Simulation summary

the gas-phase dissociation InCl2(OSiH3) → InCl2 + SiH3O | r2SCAN-D4//ωB97X-D3(BJ) (remark: not checked against measurements) | bond dissociation energy at 0 K 3.43 eV
the gas-phase dissociation GeF2Br → GeFBr + F | B2GP-PLYP-D3(BJ)//ωB97X-D3(BJ) (remark: not checked against measurements) | bond dissociation energy at 0 K 3.11 eV
gas-phase dissociation GeH2(SMe2) → GeH(SMe2) + H | CCSD(T)//ωB97X-D3(BJ) (remark: not checked against measurements) | bond dissociation energy at 0 K 2.99 eV
gas-phase dissociation GeH(OMe)3 → GeH(OMe)2 + OCH3 | B2GP-PLYP-D3(BJ)//ωB97X-D3(BJ) (remark: not checked against measurements) | bond dissociation energy at 0 K 3.93 eV
gas-phase dissociation SiMe3(NHMe) → SiMe2(NHMe) + CH3 | CCSD(T)//ωB97X-D3(BJ) (remark: not checked against measurements) | bond dissociation energy at 0 K 3.88 eV
gas-phase dissociation AsCl2(NHtBu) → AsCl2 + NHtBu | ωB97M-V//ωB97X-D3(BJ) (remark: not checked against measurements) | bond dissociation energy at 0 K 2.82 eV
the gas-phase dissociation FNO2 → FNO + O | B2GP-PLYP-D3(BJ)//ωB97X-D3(BJ) (remark: not checked against measurements) | bond dissociation energy at 0 K 2.82 eV
gas-phase dissociation Se(NH2)(OiPr) → Se(OiPr) + NH2 | r2SCAN-D4//ωB97X-D3(BJ) (remark: not checked against measurements) | bond dissociation energy at 0 K 2.41 eV
the gas-phase dissociation CCl2I → CClI + Cl | r2SCAN-D4//ωB97X-D3(BJ) (remark: not checked against measurements) | bond dissociation energy at 0 K 3.15 eV
bond breaking in a free WI molecule to give neutral W and I atoms | CCSD(T)//ωB97X-D3(BJ) (remark: not checked against measurements; includes a large, rough spin-orbit shift; a ground state's spin is unsure) | bond dissociation energy at 0 K 2.82 eV
vapor-phase elimination of atomic H from LuH2 to give LuH | ωB97M-V//ωB97X-D3(BJ) (remark: not checked against measurements) | bond dissociation energy at 0 K 2.22 eV
bond breaking in a free InI molecule to give neutral In and I atoms | PBE0-D3(BJ)//ωB97X-D3(BJ) (remark: not checked against measurements) | bond dissociation energy at 0 K 3.24 eV
vapor-phase elimination of atomic Br from WOBr3 to give WOBr2 | r2SCAN-D4//ωB97X-D3(BJ) (remark: not checked against measurements; a ground state's spin is unsure) | bond dissociation energy at 0 K 3.35 eV
the gas-phase dissociation SnClI3 → SnI3 + Cl | CCSD(T)//ωB97X-D3(BJ) (remark: not checked against measurements) | bond dissociation energy at 0 K 3.40 eV
InF3(CO) → InF3 + CO (gas phase) | B2GP-PLYP-D3(BJ)//ωB97X-D3(BJ) (remark: not checked against measurements) | bond dissociation energy at 0 K 0.52 eV
gas-phase dissociation Co(NH2)(chd) → Co(chd) + NH2, chd: 1,3-cyclohexadiene | r2SCAN-D4//ωB97X-D3(BJ) (remark: not checked against measurements; a ground state's spin is unsure) | bond dissociation energy at 0 K 3.48 eV